DFT results

At the B2GP-PLYP-D3(BJ)//ωB97X-D3(BJ) level, the reaction BF2I(g) + e⁻ → BF2(g) + I⁻(g) (remark: not checked against measurements) shows an E_th (thermochemical, 0 K) of 0.54 eV. At the PBEsol ΔSCF on r²SCAN+rVV10 geometries level, a surface O atom (bonded to H and Si, and to Zr of the adsorbate; 0.1 Å above the adsorbate-free surface's top heavy atom) beside the adsorbed product of the step O-H* + Zr(NEtMe)4 → O-Zr(NEtMe)3* + HNEtMe on α-cristobalite SiO2(101) with 4.9 single silanols per nm² (coverage 0.61 per nm²) (remark: its lab check passed, but had no case like this; the product may have lower forms) shows an O 1s binding energy (referenced to the vacuum level of the adsorbate-free surface, calibrated to one measured line) of 538.82 eV and an O 1s relative binding energy (substrate line set to zero) of 0.87 eV. According to HSE06 on r²SCAN geometries, an O atom (bonded to 4 Zn; to 3 Zn without the defect; 3.60 Å from the defect) at interstitial H (charge +1; as a hydroxyl; nearest metals Zn at 2.5 Å, Zn at 2.5 Å, In at 2.7 Å, In at 2.9 Å and Zn at 3.1 Å) in a-InZnO (In:Zn = 1:2) (remark: such values missed their lab check; a learned potential made the glass; includes a lasting rearrangement of the glass) has a ¹⁷O quadrupole coupling constant (C_Q) of -2.59 MHz. According to scalar-relativistic CCSD(T), an isolated neutral As–Br atom pair (classical trajectories on the repulsive branch of the lowest potential curve found, at the stated c.m. energy) (remark: not checked against measurements) has a momentum-transfer cross section at 100 eV of 4.24 Å², a momentum-transfer cross section at 300 eV of 2.57 Å² and a momentum-transfer cross section at 1000 eV of 1.41 Å². According to transition-state theory on HSE06-D3(BJ)//r²SCAN+rVV10, H2 adsorbed on Cu2O(100) with 5.6 bridging OH per nm² (a model of copper's native oxide), carrying the product of Ru(EtCp)2 → C14H17Ru* + H* (by C-H scission, and then H2O leaves to the gas, taking the surface's OH with it) (1.43 nm² supercell, gas pressure 10 Pa) (remark: not checked against measurements; the precursor's own reaction is doubtful; the reference surface relaxed to a lower form) has a base-10 logarithm of the equilibrium fractional coverage of the intact adsorbate at 250 °C, without reactions of -7.6. According to PBE0-D3(BJ)//ωB97X-D3(BJ), the gas-phase dissociative electron attachment e⁻ + n-C4F9 → n-C3F7 + CF2⁻ (parent molecule: nonafluorobutyl radical) (remark: not checked against measurements) has an E_th (thermochemical, 0 K) of 2.02 eV. According to DD-PBE0, interstitial molecular H2 in amorphous indium zinc oxide (In:Zn = 5:1) (remark: a learned potential made the glass; not checked against measurements) has a standard deviation across sites next to voids of the minimum single-hop activation energy for H2 → M–H + OH (q = 0) of 0.24 eV and a standard deviation of the lowest single-hop H2 migration barrier over void-adjacent sites in charge state 0 of 0.48 eV. At the r²SCAN-D4//ωB97X-D3(BJ) level, the gas-phase dissociative ionization e⁻ + Sb(vinyl)Cl2 → SbCl2 + C2H3⁺ + 2 e⁻ (remark: not checked against measurements) shows an E_th (thermochemical, 0 K) of 11.35 eV. According to LAK on r²SCAN geometries, an H atom (neighbours Ga at 1.58 Å (which has 3 O); nearest O at 2.64 and 2.71 Å) at an O vacancy holding one H (charge -1; as H on metal; the missing O was bonded to 2 In and 2 Ga; nearest metals Ga at 2.1 Å, In at 2.4 Å, Ga at 2.4 Å, In at 2.8 Å and In at 3.2 Å) in a-InGaZnO4 model prepared by cooling at 270 K/ps (remark: such values missed their lab check, which had only other elements; a learned potential made the glass; it may ionize in a larger cell; metals trap two of the electrons, and in HSE06 such forms are almost never as stable as charge +1; includes a lasting rearrangement of the glass) has a ²H quadrupole coupling constant C_Q of 0.072 MHz and an electric field gradient asymmetry parameter of 0.10. According to scalar-relativistic r²SCAN, an isolated neutral Ti–As atom pair (lowest-lying state found, unrestricted orbitals) has a total spin squared ⟨S²⟩ at an interatomic distance of 2 Å of 0.81. According to B2GP-PLYP-D3(BJ)//ωB97X-D3(BJ), gaseous BCl2(NHtBu) (name: (tert-butylamino)dichloroborane) (remark: not checked against measurements; the ion is at best metastable) has an anion vertical detachment energy of 1.06 eV. At the r²SCAN+rVV10 level, SiI4 on freestanding 1L-MoS2 (coverage 0.72 × 10¹⁴ cm⁻², molecular state) shows a deformation energy of the surface of 0.00 eV, an energy cost of distorting the adsorbate from its free geometry to its adsorbed geometry of 0.00 eV, an interaction energy between the deformed adsorbate and the deformed surface of -0.55 eV, a nonlocal dispersion component of E_ads of -0.44 eV, a ΔE_ZPE on adsorption of 0.01 eV and a highest adsorbate harmonic frequency of 407 cm-1.